Q: What does r2SCAN give for Zn4Lu3YP4O4 (Pm, No. 6)?
A: The mean distance from Lu to its 4 nearest neighbours is 2.258 Å and the mean distance from Y to its 4 nearest neighbours is 2.294 Å.